Q: What does hybrid DFT (HSE06) give for Cu3Sn2S2 in R-3m (on the lattice of Pd3Sn2S2) (remark: doubtful)?
A: The density of states within about 0.2 eV of the Fermi energy is 0.402 states/eV per atom.

Task: estimate the PBEsol+SOC result for MgIr₃ intermetallic in #44 (at 6 GPa).
Answer: density of states within about 0.2 eV of the Fermi energy 0.511 states/eV per atom and mean carrier speed at the Fermi energy 4.880 10⁵ m/s

Task: estimate the hybrid DFT (HSE06) result for Ni₄AlAs₃ (nickel aluminum arsenide) in #187 (remark: doubtful: it includes the strain energy of another functional's geometry).
Answer: heat of formation -0.37 eV/atom

Task: estimate the PET-OMat-S+D3(BJ) (machine-learned potential) result for NaLi₂H₃I₂ClBr₃ in #1.
Answer: GH 3.91 GPa, E_VRH 10.50 GPa, maximum zone-centre vibrational frequency of the computational cell 2490 1/cm, Poisson's ratio (Voigt–Reuss–Hill average) 0.343, vL (polycrystal) 2.323 km s⁻¹ and polycrystalline shear wave velocity 1.135 km s⁻¹

Q: What does MACE-MPA-0 (machine-learned potential) give for In₂Ga₃As₄P in #8?
A: The heat of formation is -0.30 eV/atom.

Task: estimate the DFT (r2SCAN) result for In₂GaN₃ (indium gallium nitride) in #156 (remark: without LO-TO splitting).
Answer: highest-frequency Γ mode without LO–TO splitting 698 1/cm

Q: What does DFT-LDA give for AgHg2InSe4 in I-42m?
A: The volume is 27.4 Å3/atom.

Task: estimate the DFT (PBEsol) result for Sc2GaAlN4 in I-4 (remark: without LO-TO splitting).
Answer: highest-frequency Γ mode without LO–TO splitting 641 1/cm

Q: What does vdW-DF-cx give for MgNaAgSnS₄ in #82?
A: The effective mass of electrons is 0.22 m_e.

Task: estimate the DFT (r2SCAN) result for Al₂PAs in #160.
Answer: directional harmonic mean hole mass ⟨1/mh*⟩⁻¹ 0.309 m_e

Q: What does DFT (PBEsol) give for BaTiAs₂O₈ in #12?
A: The lowest optical phonon frequency at Γ (imaginary shown as negative) is 35.02 1/cm, the average high-frequency dielectric constant is 3.840 and the orientationally averaged refractive index in the long-wavelength limit is 1.960.

Task: estimate the DFT (r2SCAN) result for CaZn2AlSi in Imm2.
Answer: e-ph coupling constant 0.267 and mean free path of electrons at 300 K 17.67 nm